Computed values

1. Ce2TiAlO6 [R-3]: LDA computed band gap 0.00 eV
2. YAgGe [P63mc]: HSE06 (remark: without LO-TO splitting) top optical phonon 201 cm⁻¹
3. MoRh3Al2 [P4/mmm]: BEEF-vdW elastic constant C33 314.6 GPa, elastic constant C44 142.8 GPa, Poisson's ratio (Hill average) 0.260, longitudinal speed of sound in a polycrystal 6.415 km/s, transverse speed of sound in a polycrystal 3.653 km/s, elastic Debye temperature 500.9 K
4. Mg4PdGa [I422]: HSE06 density of states within about 0.2 eV of the Fermi level 0.277 states/eV per atom, elastic constant C11 67.19 GPa, elastic constant C12 75.59 GPa, elastic constant C13 34.08 GPa, elastic constant C33 116.2 GPa, elastic constant C44 30.99 GPa